{"formula": "a-Si3N4 with an areal density of 4.3 per nm² for NH2 and 4.3 per nm² for NH", "case": "aniline adsorbed, 1.16 nm² cell", "xc": "HSE06-D3(BJ)//r2SCAN+rVV10", "remark": "not checked against measurements; one patch of a glass that a learned potential made; the reference surface relaxed to a lower form; the slab has a lower form", "molecular adsorption energy (negative if bound) [eV]": -0.98}
{"formula": "loss of one H atom from adsorbed CH2NCH to the Ir(111) surface, leaving CHNCH* and H*", "xc": "harmonic transition-state theory on RPBE//rev-vdW-DF2", "200 °C forward rate constant, log10(k/s⁻¹)": 5.4, "300 °C forward rate constant, log10(k/s⁻¹)": 6.7, "400 °C forward rate constant, log10(k/s⁻¹)": 7.7, "log10 of the backward rate constant in site⁻¹ s⁻¹ at 300 °C and unit coverages": 8.3}
{"formula": "polar o-Hf0.5Zr0.5O2 with 3.12% of the cations replaced by Mg and 1.56% of the O sites left vacant as compensation", "case": "(111) film at 0% biaxial strain, one quasi-random Zr16Hf15MgO63 cell, single domain, axis 1 the long one and 3 along the polarization as counted from fluorite", "xc": "DFT-PBEsol", "remark": "not checked against measurements", "second-order elastic constant C44 [GPa]": 80, "second-order elastic constant C55 [GPa]": 79, "second-order elastic constant C66 [GPa]": 115}
{"formula": "clean (111) facet of Cu", "case": "reaction [I]* + HfCl4 → Cl* + [I]HfCl3 at a full inhibitor layer of iodoethane (bound by EtI → C2H5* + I*; 2.7 per nm²), 1.48 nm² cell, gas at 10 Pa", "xc": "transition-state theory on optB88-vdW//r2SCAN+rVV10", "remark": "not checked against measurements; from a constrained structure, not a true saddle; the products lie above the transition state; the top may be a constrained point on the way into the layer; with estimated vibrations", "common logarithm of the net per-site reaction rate in s⁻¹ at 150 °C, competition from other reactions ignored": -6.6, "common logarithm of the net per-site reaction rate in s⁻¹ at 250 °C, competition from other reactions ignored": -4.5, "common logarithm of the net per-site reaction rate in s⁻¹ at 350 °C, competition from other reactions ignored": -3.0}